Simulation summary

crystal  space group  method  volume per atom [Å^3/atom]
NaAuGa2Te4  P1  r2SCAN+rVV10  30.7
DyTaN<sub>2</sub>  P6<sub>3</sub>/mmc  DFT (r2SCAN)  12.0